DFT results

Calculations on Co10 Ga5 Mn4 Ti1 (space group R3̄m, no. 166) with r2SCAN yield a computed bandgap energy of 0.00 eV.
Calculations on Cr1 Pt6 W1 (space group P4/mmm, no. 123) with r2SCAN yield a mean W Bader volume of 12.4 Å3, a mean Cr Bader volume of 10.0 Å3 and a mean Pt Bader volume of 16.5 Å3.
Calculations on Ba2 In1 Pt2 (space group C2/c, no. 15) with r2SCAN yield an occupation n_5p per Ba atom of 6.0, a DOS-weighted average of E − E_F over occupied Ba 5p states of -13.82 eV, an occupation n_5d per Pt atom of 9.3, a DOS-weighted average of E − E_F over occupied Pt 5d states of -2.93 eV, an occupation n_5s per In atom of 1.5 and a DOS-weighted average of E − E_F over occupied In 5s states of -5.50 eV.
Calculations on La2Zn (space group I4/mmm) with r2SCAN yield a g(E_F) of 0.70 per eV per atom.
Calculations on Cr1 F4 Sn1 (space group C2/c, no. 15) with r2SCAN+U shifted to the HSE06 gap yield an E_onset (direct absorption, α = 1/μm) of 3.33 eV, a computed energy difference ΔE (absorption onset minus band gap) of 0.35 eV, an E_onset (direct absorption, α = 10/μm) of 5.38 eV, an α at 589 nm (direct transitions only) of 0.00 per μm and a η_max of an ideal 0.5 μm thick solar cell (direct transitions only) of 1.8 %.
With r2SCAN, we obtain for O3 Pd1 Rh1 (space group Cmmm, no. 65) a reflectivity (450 nm) of 37 %, a reflectivity (550 nm) of 37 %, a reflectivity (633 nm) of 35 % and a reflectivity (650 nm) of 34 %.
Calculations on C₁₂H₆N₄ (space group C2/c, no. 15) with r2SCAN+rVV10 shifted to the HSE06 gap yield an E_onset (direct absorption, α = 1/μm) of 5.38 eV, a computed energy difference ΔE (absorption onset minus band gap) of 0.34 eV, an E_onset (direct absorption, α = 10/μm) of 5.46 eV, an α at 589 nm (direct transitions only) of 0.00 per μm and a η_max of an ideal 0.5 μm thick solar cell (direct transitions only) of 0.0 %.
With r2SCAN+rVV10 shifted to the HSE06 gap, we obtain for Cu3(SeO3)2F2 (space group C2/m) a long-wavelength refractive index of 1.94, a high-frequency dielectric constant of 3.77, a n at 589 nm of 2.01, a double refraction at long wavelengths of 0.227, an optical birefringence at 589 nm of 0.284 and a V_d of 17.